Calculated properties

tetragonal Ti-Mn-Cu-Zn compound Ti2MnCu2Zn2(001) slab (space group I4/mmm, #139), slab: large
functional: r2SCAN
adsorption energy of H by r2SCAN: -0.02 eV

cubic AlTi7N8 (aluminum titanium nitride) (space group Fm-3m, #225), (100) facet
functional: r2SCAN
adsorption energy of H by r2SCAN: -0.26 eV
adsorption energy of OH by r2SCAN: -1.37 eV
adsorption energy of H less that of OH by r2SCAN: 1.11 eV

triclinic MgMo9Zn7Al18Ge(100) slab (space group P1, #1)
functional: r2SCAN
adsorption energy of H by r2SCAN: -0.77 eV
adsorption energy of N by r2SCAN: -1.70 eV
adsorption energy of H less that of N by r2SCAN: 0.93 eV

orthorhombic Ni-Tl-Bi compound NiTlBi2(001) slab (space group Pnma, #62), slab: large
functional: r2SCAN
adsorption energy of H by r2SCAN: 0.39 eV